First-principles data

According to HISS, Mo₃Fe (Pm3̄n) has a bulk modulus of 254 GPa. At the DFT (PBEsol) level, Cs₄Cu₂PSb (Amm2) shows a bulk modulus of 18 GPa. According to SevenNet-l3i5 (machine-learned potential), RbScSSe (R3m) (on the lattice of KScSSe) has a bulk modulus of 58 GPa. According to DFT (PBEsol), Mo₃Co₂NiSi₃ (P3m1) has a bulk modulus of 206 GPa. According to DFT (PBEsol), Ir₂CoAl₄ (P4/mmm) (fixed Cu₂CoAl₄ cell) has a bulk modulus of 223 GPa. According to GFN1-xTB (tight binding), NbMoSe4 (Pm) has a bulk modulus of 58 GPa. At the DFT (r2SCAN) level, WRh₃ (Pm3̄m) shows a bulk modulus of 311 GPa. According to DFT (PBEsol), CrBiTe2 (R-3m) has a bulk modulus of 48 GPa. According to PET-MAD-S 1.6 (machine-learned potential), CsBiTe₂ (R3m) has a bulk modulus of 25 GPa. At the SevenNet-0+D3(BJ) (machine-learned potential) level, YSeCl (Pmmn) shows a bulk modulus of 28 GPa. At the DFT (r2SCAN) level, CsKPdSi₂ (P6̄m2) shows a bulk modulus of 20 GPa. According to DFT (r2SCAN), GeZrO₃ (R3m) has a bulk modulus of 118 GPa. According to DFT (r2SCAN), MgCuP (P4/nmm) has a bulk modulus of 100 GPa. As measured, HgS (cinnabar) has a bulk modulus of 19.4 GPa (isothermal, powder XRD). At the DFT (PBEsol) level, rock-salt HgS (Fm-3m) shows a bulk modulus of 82 GPa. According to DFT (PBEsol), Al₃SbO₇ (R3m) has a bulk modulus of 132 GPa. In experiments on CaAl2 (Fd-3m), the bulk modulus is 47 GPa. At the DFT (PBEsol) level, CaAl₂ (R3̄m) (remark: doubtful: the k-mesh, or the interpolation on it, may be too coarse) shows a bulk modulus of 40 GPa. At the PET-OMat-S (machine-learned potential) level, Co₁₀FeCu (Cm) shows a bulk modulus of 124 GPa. At the MACE-MPA-0 (machine-learned potential) level, Al4Ti3O12 (R-3) shows a bulk modulus of 222 GPa. According to MACE-MPA-0 (machine-learned potential), Ti3V3MoCo (Fmm2) has a bulk modulus of 129 GPa. According to DFT (r2SCAN), Cu₂Ga₂S₃Te (C2) has a bulk modulus of 75 GPa. At the DFT (PBEsol) level, CdZn₂O₃ (P3m1) shows a bulk modulus of 125 GPa. At the MACE-MPA-0 (machine-learned potential) level, Fe3Co4Si (I4/mmm) shows a bulk modulus of 212 GPa. At the DFT (PBEsol) level, AgPdSn (F4̄3m) (fixed AgAuSn cell) shows a bulk modulus of 67 GPa. At the PET-MAD-S 1.6 (machine-learned potential) level, Pb3MgS4 (Pmn21) shows a bulk modulus of 48 GPa. At the PET-OMat-S (machine-learned potential) level, Mn₆WFe (Amm2) shows a bulk modulus of 151 GPa. According to SevenNet-l3i5 (machine-learned potential), CrRu₂Ni₉ (P4/mmm) has a bulk modulus of 234 GPa. According to PET-OMat-S (machine-learned potential), YAgCuPb (F4̄3m) has a bulk modulus of 70 GPa. At the optB88-vdW level, VCuGa₂ (P4/mmm) shows a bulk modulus of 133 GPa. According to PET-MAD-S 1.6 (machine-learned potential), K₂CdPb (Cmcm) has a bulk modulus of 11 GPa. At the PET-OMat-S (machine-learned potential) level, ScPtNS (P4/mmm) shows a bulk modulus of 155 GPa. At the vdW-DF level, LiAgSO₄ (I4̄) shows a bulk modulus of 42 GPa. According to DFT (PBEsol), MnPbSb₂O₈ (Cmmm) (fixed MnSnSb₂O₈ cell) (remark: doubtful) has a bulk modulus of 169 GPa.